A neutral Se-on-Cr antisite in CrAsSe (Pca21) (24-atom cell) was studied in DFT-LDA, where its calculated energy gap between occupied and unoccupied states equals 0.000 eV. A substitutional Ge impurity at the Ga site in LiAgGa2S4 (I-42m) (1 of 8 replaced) was studied in r2SCAN meta-GGA, where its lattice parameter a equals 5.307 Å, its unit-cell parameter c equals 11.81 Å, its mean dopant-site bond length (CN = 4) equals 2.387 Å and its change in average atomic volume equals 1.150 %. Within mBEEF, Ga4Ge2SeS (I-4) (remark: doubtful: the cell isn't fully relaxed) is found to have a V/N of 23.0 Å³/atom. A (101) slab of Nb5Mo4 (I4/mmm) (t_film = 12.1 Å) was studied in DFT (PBEsol), where its workfunction equals 3.88 eV. The (100) surface of Fe4Pd4Ni (I4/mmm) (8.0 Å film) was studied in HSEsol (remark: doubtful: the cells may be in different spin or electronic states, so their differences needn't come from the stated change), where its net spin moment equals 1.70 Bohr magnetons per atom. Within HISS, a substitutional Te impurity at the I site in SrFeO6I (P312) (1 of 6 replaced) (remark: not the ground state; doubtful: the run may have ended in a false, metastable or unconverged electronic or spin state) is found to have a calculated largest eigenvalue gap in the neighborhood of the Fermi level of 3.190 eV and a calculated energy gap between occupied and unoccupied states of 0.000 eV. A (110) slab of CaP3 (calcium triphosphide) (C2/m) (t_film = 10.6 Å) was studied in DFT-LDA, where its workfunction equals 4.18 eV. Y2CuAgSe4 (Pm) was studied in DFT-LDA (remark: doubtful: it includes the strain energy of another functional's geometry), where its mixing energy relative to YCuSe2 and YAgSe2 in the P2/m structure equals 8.002 meV per atom. A 2D sheet of Ca2MnI6 (R-3) (1 monolayer) was studied in r2SCAN+rVV10, where its cleavage energy Ecl equals 0.18 J/m2. Al3P2Sb (I-4m2) was studied in HSE06 hybrid DFT, where its calculated largest eigenvalue gap in the neighborhood of the Fermi level equals 1.629 eV and its calculated energy gap between occupied and unoccupied states equals 1.629 eV. Within MS-PBEl, Sb substituting for Si in LiNi2Si (Fm-3m) (1 in 8) (remark: doubtful: it includes the strain energy of another functional's geometry) is found to have a substitution energy E_sub of 0.91 eV. A 2D sheet of NpO2F2 (neptunyl fluoride) (R-3m) (3-layer) was studied in rVV10+SOC, where its largest single-site spin moment (m_max) equals 0.893 μ_B and its maximum magnitude of the site-projected orbital moment equals 1.870 μ_B. The (10-10) surface of NbTi2C3 (P-3m1) (10.7 Å film) was studied in DFT-LDA (remark: doubtful: it includes the strain energy of another functional's geometry), where its surface energy per unit area equals 4.04 J/m2. Bi substituting for Se (next to 1 Sn and 2 Ta) in a sheet of TaSnSSe3 (16.7% Bi) was studied in AM05, where its average DOS within approximately ±0.4 eV of the Fermi level equals 0.272 states/eV per atom. A (010) slab of Cd2HgSSe2 (Cmc21) (t_film = 3.7 Å) was studied in TASK, where its ionization potential (IP) equals 5.65 eV. Within HSE06 hybrid DFT, Mg7Sc (Fm-3m) is found to have an average DOS within approximately ±0.4 eV of the Fermi level of 0.606 states/eV per atom. LiUFe4P4 (Cmmm) was studied in DFT (PBEsol), where its average distance between Li and its 16 nearest neighbours equals 2.909 Å. A substitutional Cl impurity at the F site (5-fold site) in Fr4TlF5 (I4) (1 of 15 replaced) was studied in HSE06 hybrid DFT, where its calculated largest eigenvalue gap in the neighborhood of the Fermi level equals 5.561 eV and its calculated energy gap between occupied and unoccupied states equals 5.561 eV. Within HSE06 hybrid DFT, Cs2KRhF6 (Fm-3m) is found to have a calculated largest eigenvalue gap in the neighborhood of the Fermi level of 4.643 eV and a calculated energy gap between occupied and unoccupied states of 4.643 eV. A neutral In-on-Te antisite defect (site 2 of 4) in In4GaTe4Se (Imm2) (supercell size: 30 atoms) was studied in r2SCAN+SOC, where its average DOS within approximately ±0.4 eV of the Fermi level equals 0.348 states/eV per atom. Within WC, Rb2KInF6 (I4/m) is found to have a calculated largest eigenvalue gap in the neighborhood of the Fermi level of 5.475 eV and a calculated energy gap between occupied and unoccupied states of 5.475 eV. Within rev-vdW-DF2, TiPtS3Te (P3m1) is found to have an average DOS within approximately ±0.4 eV of the Fermi level of 0.522 states/eV per atom. A neutral Se monovacancy (site 4 of 4) in ordered Ga0.75Al0.25Se (P63mc) (supercell size: 48 atoms) was studied in r2SCAN+D3(BJ), where its average outward movement of the atoms coordinating the defect site equals -0.332 Å and its displacement d_max of the most displaced host atom equals 0.333 Å. Within DFT (PBEsol), a (11-20) slab of In3Cu2Co2Sb3 (P3m1) (t_film = 8.3 Å) is found to have a surface energy per unit area of 0.96 J/m2. Within r2SCAN+D3(BJ), a neutral Cu monovacancy (site 1 of 3) in InCu3Ga4O8 (Pmm2) (supercell size: 32 atoms) is found to have a calculated energy gap between occupied and unoccupied states of 0.000 eV. Within DFT (PBEsol), TiTa2Si2Ge4 (C2) is found to have an average DOS within approximately ±0.4 eV of the Fermi level of 0.291 states/eV per atom and a mixing energy relative to TiTa2Ge6 and TiTa2Si6 in the C222 structure of 14.73 meV per atom. Within HSE06 hybrid DFT, a substitutional Se impurity at the P site (site 3 of 10) in BaSi7P10 (P1) (1 of 20 replaced) is found to have a calculated largest eigenvalue gap in the neighborhood of the Fermi level of 1.185 eV and a calculated energy gap between occupied and unoccupied states of 0.000 eV. Neutral H at an interstitial site in ordered W0.375Mo0.625 (P4mm) (W-rich limit, 32-atom supercell) was studied in optPBE-vdW (remark: doubtful: it includes the strain energy of another functional's geometry), where its energy of formation equals 0.85 eV. A neutral Au monovacancy in Pd2AuAgSn4 (P-3m1) (supercell size: 32 atoms) was studied in DFT (PBEsol), where its average DOS within approximately ±0.4 eV of the Fermi level equals 0.430 states/eV per atom. Within mBEEF, a neutral F monovacancy (site 1 of 3) in BaMo2F8 (Immm) (33-site supercell, all Δμ = 0 relative to the elemental phases) (remark: not the ground state; doubtful: it includes the strain energy of another functional's geometry) is found to have an energy of formation of 5.56 eV. Within vdW-DF2, a substitutional Cl impurity at the O site in perovskite potassium tantalate (1 of 24 replaced) (remark: doubtful: it includes the strain energy of another functional's geometry) is found to have a substitution energy E_sub of 3.95 eV. Within r2SCAN+SOC, a substitutional vanadium impurity at the Ta site (site 2 of 4) in Ta4WC2N3 (P3m1) (1 of 16 replaced) (remark: doubtful: it includes the strain energy of another functional's geometry) is found to have a substitution energy E_sub of 0.30 eV.